Calculated properties

Task: estimate the PBE0-D3(BJ) on r2SCAN+rVV10 geometries result for the reaction Si-H + HF → Si-F + H2 of one molecule with one Si-H bond in silicon-rich hydrogenated amorphous silicon nitride (SiN:H) with 13% H (modelled as Si52N56H16) (at one 1.49 Å bond picked for a low product, with the attacked Si bonded to 1 H and 3 N, and the leaving H to 1 Si) (remark: not checked against measurements; the glass is a bond-switching model).
Answer: energy of the pre-reaction complex relative to the gas-phase molecule and the bare glass -0.15 eV

Q: What does r2SCAN on r2SCAN+rVV10 geometries give for the reaction Si-H + NH3 → Si-NH2 + H2 of one molecule with one Si-H bond in hydrogenated amorphous silicon carbonitride (SiCN:H) with 39% H (modelled as Si36N22C28H54) (at one 1.47 Å bond picked as typical, with the attacked Si bonded to 1 H and 3 N, and the leaving H to 1 Si) (remark: not checked against measurements; the glass is a bond-switching model)?
A: The energy of the pre-reaction complex relative to the gas-phase molecule and the bare glass is -0.26 eV.

Task: estimate the r2SCAN on r2SCAN+rVV10 geometries result for the reaction Si-N + H2O → Si-OH + H-N of one molecule with one Si-N bond in hydrogenated silicon nitride glass (SiN:H, H atomic fraction 20%) represented by Si<sub>44</sub>N<sub>62</sub>H<sub>26</sub> (bond selected as typical, Si–N distance 1.71 Å, first shell of 4 N for the attacked Si and 3 Si for the leaving N, Si–N–Si angles involving the bond 111°, 131°) (remark: not checked against measurements; the glass is a bond-switching model).
Answer: energy of the pre-reaction complex relative to the gas-phase molecule and the bare glass 0.66 eV

Q: What does r2SCAN on r2SCAN+rVV10 geometries give for the reaction Si-Si + NH3 → Si-NH2 + H-Si of one molecule with one Si-Si bond in amorphous SiC:H with a hydrogen content of 42 at.% (simulation cell Si<sub>40</sub>C<sub>44</sub>H<sub>60</sub>) (for cleavage of one 2.47 Å bond chosen for its low TS energy, with attack on Si bound to 3 C and 1 Si, the leaving-group Si joined to 3 C and 1 Si at 101°, 110° and 119° to the cleaved bond) (remark: not checked against measurements; the glass is a bond-switching model)?
A: The energy of the pre-reaction complex relative to the gas-phase molecule and the bare glass is 1.00 eV.

Q: What does PBE0-D3(BJ) on r2SCAN+rVV10 geometries give for the reaction Si-C + H2O → Si-OH + H-C of one molecule with one Si-C bond in amorphous SiOCN with 11% H (modelled as Si40O40N18C10H14) (at one 1.98 Å bond picked for a low transition state, with the attacked Si bonded to 3 O and 1 C, and the leaving C to 2 H and 2 Si at angles of 101°, 102° and 140° to the bond) (remark: not checked against measurements; the glass is a bond-switching model)?
A: The energy of the pre-reaction complex relative to the gas-phase molecule and the bare glass is 0.17 eV.

Task: estimate the r2SCAN on r2SCAN+rVV10 geometries result for the reaction Si-O + H2O → Si-OH + H-O of one molecule with one Si-O bond in porous OSG (SiCOH) with CH3/Si = 2/3 (Si<sub>27</sub>C<sub>18</sub>O<sub>45</sub>H<sub>54</sub> cell) (at a typical Si–O–Si linkage of 134°, breaking bond 1.63 Å, target Si bonded to 3 O and 1 C, leaving O to 2 Si) (remark: not checked against measurements; the glass is a bond-switching model).
Answer: energy of the pre-reaction complex relative to the gas-phase molecule and the bare glass -0.28 eV

Q: What does r2SCAN on r2SCAN+rVV10 geometries give for the reaction Ti-O + H2O → Ti-OH + H-O of one molecule with one Ti-O bond in non-crystalline SrTiO<sub>3</sub> (for one 1.8 Å Ti–O bond chosen for a low-energy transition state, attacked Ti bonded to 5 O, leaving O bonded to 1 Ti and 3 Sr at 100°, 100° and 106° to that bond) (remark: not checked against measurements; a learned potential made the glass; other bonds change too; the search is unsure in glasses with a metal)?
A: The energy of the pre-reaction complex relative to the gas-phase molecule and the bare glass is -0.69 eV.

Task: estimate the r2SCAN+rVV10 result for the reaction Si-O + HF → Si-F + H-O of one molecule with one Si-O bond in fluorosilicate glass (SiOF) with 7% F (modelled as Si36F8O68) (at one 1.63 Å bond picked for a low product, with the attacked Si bonded to 4 O, and the leaving O to 2 Si at an angle of 123° to the bond) (remark: not checked against measurements; the glass is a bond-switching model).
Answer: energy of the pre-reaction complex relative to the gas-phase molecule and the bare glass -0.45 eV